PBEsol, Reuss's bound at 300 K gives CaHg3 (Pm-3m) a Reuss bulk modulus at 300 K by PBEsol of 40 GPa.